Computed values

Mn2La in Fd-3m, at the lattice parameters of LaAl2 by HSE06 hybrid DFT => electronic density of states near the Fermi level (within about 0.2 eV) 0.878 states/eV per atom, spin polarisation near the Fermi level -33.63 %, maximum atom-resolved spin moment 4.271 Bohr magnetons